First-principles data

According to optB88-vdW//r2SCAN+rVV10, the reaction Ru(dmbd)(CO)2* + H2 → Ru(dmbd)(CO)(H2)* + CO on wurtzite CoO(0001) with 5.7 bridging OH per nm² (a model of cobalt's native oxide), carrying the product of Ru(dmbd)(CO)3 → Ru(dmbd)(CO)2* + CO (1.40 nm² cell) (remark: not checked against measurements; other bonds change too; this method nearly closes the oxide's gap) has an adsorbed-product state energy with respect to the isolated reactants of 0.50 eV, a ΔE$_{rxn}$ (separated reactants → separated products) of 1.42 eV and an energy of desorption of the volatile product of 0.92 eV. At the r2SCAN+rVV10 level, the reaction O-H* + SiCl4 → O-SiCl3* + HCl on a-Al$_{2}$O$_{3}$ with a surface OH coverage of 7.2 per nm² (1.11 nm² periodic slab model) (remark: one patch of a glass that a learned potential made; other bonds change too; the slab has a lower form) shows a TS imaginary frequency (lower bound) of 143 cm^-1. At the r2SCAN+rVV10 level, the reaction Ru(tmm)(CO)3 → Ru(tmm)(CO)2* + CO (Ru(tmm)(CO)3 = tricarbonyl(trimethylenemethane)ruthenium) on hydroxylated hexagonal La$_{2}$O$_{3}$(0001) slab with a surface OH concentration of 10.0 nm⁻² (1.20 nm² periodic slab model) (remark: not checked against measurements; other bonds change too; the slab has a lower form; the surface has many forms, and lower ones may exist) shows an adsorbed-product state energy with respect to the isolated reactants of 0.54 eV, a ΔE$_{rxn}$ (separated reactants → separated products) of 0.67 eV and an energy of desorption of the volatile product of 0.13 eV. According to transition-state theory on r2SCAN+rVV10, the reaction Ru(tmm)(CO)3 → Ru(tmm)(CO)2* + CO (Ru(tmm)(CO)3 = tricarbonyl(trimethylenemethane)ruthenium) at a full inhibitor layer of aniline (bound by aniline + OH* → C6H6N* + H2O; 2.7 per nm²) on native oxide of molybdenum, modeled as amorphous MoO$_{3}$ with 4.1 OH per nm² (supercell area 1.46 nm², p$_{gas}$ = 10 Pa) (remark: not checked against measurements; a structure isn't fully relaxed; from a constrained structure, not a true saddle; one patch of a glass that a learned potential made; with estimated vibrations) has a log10 of the net rate per site in s⁻¹ at 150 °C, ignoring competing reactions of -13.2, a log10 of the net rate per site in s⁻¹ at 250 °C, ignoring competing reactions of -10.6 and a log10 of the net rate per site in s⁻¹ at 350 °C, ignoring competing reactions of -8.8. According to r2SCAN+rVV10, the reaction O-[C6H12BO2]* + HfCl4 → O-HfCl3* + [C6H12BO2]Cl at a full inhibitor layer of pinacolborane (bound by HBpin + H* → BC6H12O2* + H2; 3.3 per nm²), less one molecule per cell, on amorphous HfO2 with 6.7 OH per nm² (1.19 nm² cell) (remark: not checked against measurements; one patch of a glass that a learned potential made) has a transition-state energy relative to the separated reactants of 0.40 eV, an energy barrier with respect to the adsorbed state of 0.99 eV, an adsorbed-product state energy with respect to the isolated reactants of 0.20 eV and a ΔE$_{rxn}$ (separated reactants → separated products) of 0.81 eV. At the transition-state theory on HSE06-D3(BJ)//r2SCAN+rVV10 (no better than guessing on published processes) level, the initial uptake of bis(tert-butylimido)bis(dimethylamido)molybdenum with no inhibitor on Si(100)-(2×1), with one H on each dimer atom versus amorphous SiO2 with 4.1 OH per nm² (precursor at 10 Pa) (remark: r2SCAN+rVV10 missed its lab check on sticking probabilities; first steps on ideal surfaces, not a film's selectivity; one patch of a glass that a learned potential made; the limits are for a further step that takes 1 s or no time; the slab has a lower form; this approach missed its lab check on selectivity; uptake on H-terminated Si may be too high; uptake on SiO2 may be too high) shows a log10(uptake rate on H-terminated Si / uptake rate on SiO$_{2}$) at 150 °C (lower bound) of -4.1, a log10(uptake rate on H-terminated Si / uptake rate on SiO$_{2}$) at 250 °C (lower bound) of -4.5, a log10(uptake rate on H-terminated Si / uptake rate on SiO$_{2}$) at 350 °C (lower bound) of -4.7, an upper bound on log10 of the ratio of the uptake rate on H-terminated Si to that on SiO$_{2}$ at 150 °C of -1.1, an upper bound on log10 of the ratio of the uptake rate on H-terminated Si to that on SiO$_{2}$ at 250 °C of -2.1 and an upper bound on log10 of the ratio of the uptake rate on H-terminated Si to that on SiO$_{2}$ at 350 °C of -2.7. At the transition-state theory on r2SCAN+rVV10 level, the reaction InCp → C5H4In* + H* (by C-H scission; InCp = (cyclopentadienyl)indium) at a full inhibitor layer of butanethiol (bound by BuSH → C4H9S* + ½ H2; 5.9 per nm²) on bare Mo(110) surface (supercell area 1.54 nm², p$_{gas}$ = 10 Pa) (remark: not checked against measurements; from a constrained structure, not a true saddle; the inhibitors move aside, over an unknown barrier; the top may be a constrained point on the way into the layer; with estimated vibrations) shows a log10 of the net rate per site in s⁻¹ at 150 °C, ignoring competing reactions of -33.9, a log10 of the net rate per site in s⁻¹ at 250 °C, ignoring competing reactions of -27.5 and a log10 of the net rate per site in s⁻¹ at 350 °C, ignoring competing reactions of -23.1. At the transition-state theory on rev-vdW-DF2//r2SCAN+rVV10 level, the reaction O-H* + MoCl5 → O-MoCl4* + HCl at a full inhibitor layer of butanal (bound by butanal + H* → C4H9O*; 3.0 per nm²), less one molecule per cell, on hydroxylated monoclinic ZrO2(-111), with 4.5 bridging OH per nm² (1.33 nm² cell, gas at 10 Pa) (remark: not checked against measurements; with estimated vibrations) shows a log10 of the rate constant from the adsorbed state in s⁻¹ at 400 °C of 8.9.